DFT results

| Crystal | Space group | Method | Energy of formation [eV/atom] |
|---|---|---|---|
| Tm$_{4}$RhHg$_{2}$Zn | No. 139 | r²SCAN | -0.6 |
| K$_{3}$GeClF$_{6}$ | No. 127 | r²SCAN | -2.8 |
| cubic Laves phase LaMg$_{2}$ | - | r²SCAN | -0.1 |
| CsInCl3 | Fm-3m | rev-vdW-DF2 | -1.6 |
| Lu$_{2}$CdSe$_{4}$ | No. 227 | r²SCAN+rVV10 | -1.7 |
| LiMg$_{3}$Pt$_{2}$ | No. 224 | r²SCAN+rVV10 | -0.5 |
| SbBrF$_{2}$ | No. 31 | r²SCAN+rVV10 | -1.9 |
| WN$_{2}$H | No. 156 | r²SCAN | -0.3 |
| Mg$_{2}$Pd | No. 62 | r²SCAN | -0.5 |
| NaCuCl$_{2}$ | No. 166 | r²SCAN | -1.3 |
| monoclinic AlNbO$_{4}$ | - | GGA-PBEsol | -2.9 |
| ScTiB$_{4}$ | No. 191 | r²SCAN | -1.0 |